{"compound": "Zr8Fe3Pt", "space_group": "C222", "method": "MACE-MPA-0 (machine-learned potential)", "ΔH_f [eV per atom]": -0.28}
{"compound": "RbRh3O6", "space_group": "C2/m", "system": "in the unit cell of RbCo3O6", "method": "DFT-r2SCAN", "largest on-site spin moment [μB]": 0.491}
{"compound": "RbCoO2", "space_group": "P6_3/mmc", "method": "DFT-HSE06", "calculated direct gap E_g,dir [eV]": 4.052, "hole effective mass (harmonic mean over directions) [m₀]": 2.324}
{"compound": "Ba2ZrS2Te2", "space_group": "I4/mmm", "method": "SevenNet-0 (machine-learned potential)", "Voigt–Reuss–Hill shear modulus [GPa]": 13.07, "VRH Young's modulus [GPa]": 35.23, "single-crystal elastic constant C11 [GPa]": 84.94, "single-crystal elastic constant C12 [GPa]": 35.90, "single-crystal elastic constant C13 [GPa]": 19.42, "single-crystal elastic constant C33 [GPa]": 47.80}
{"compound": "Hg4CdS3Se2", "space_group": "R3m", "method": "DFT-HSE06", "remark": "doubtful: it includes the strain energy of another functional's geometry", "ΔH_f [eV per atom]": -0.12}
{"compound": "hcp Co", "space_group": "P63/mmc", "system": "-1.6% uniaxial strain along [1-100]", "method": "TM", "density of states within about 0.2 eV of the Fermi energy [states/eV per atom]": 0.840, "spin polarisation of the electronic states near the Fermi level [%]": -65.97, "largest on-site spin moment [μB]": 1.629, "ΔE vs. the undeformed cell [meV atom⁻¹]": 2.466, "axial stress under uniaxial loading (tensile positive) [GPa]": -4.400, "lab value": "unstrained Co (P63/mmc): ordered moment 1.72 μB (for Co, 0 K, neutron diffraction)"}
{"compound": "Zr3AlN", "space_group": "Cmcm", "system": "-0.8% isotropic strain within the (010) plane", "method": "HSEsol", "calculated bandgap [eV]": 0.00}
{"compound": "Co5Al", "space_group": "P-62m", "system": "at 8 GPa", "method": "PBEsol+SOC", "net magnetization [μ_B/atom]": 1.07}
{"compound": "CrRh4CoAl2", "space_group": "P4/mmm", "method": "DFT-PBEsol", "net magnetization [μ_B/atom]": 0.69}
{"compound": "LuNi5", "space_group": "P6/mmm", "system": "[0001] axis strained uniaxially by +3%", "method": "PET-OMat-S (machine-learned potential)", "ΔE vs. the undeformed cell [meV atom⁻¹]": 8.839, "axial stress under uniaxial loading (tensile positive) [GPa]": 7.113}
{"compound": "LiCd2GaSe4", "space_group": "I-4", "method": "DFT-PBEsol", "conduction-band effective mass [m₀]": 0.13}
{"compound": "Pd7Cu", "space_group": "Fm-3m", "method": "GFN1-xTB (tight binding)", "lowest zone-center optical phonon frequency (negative if imaginary) [cm⁻¹]": 80.50}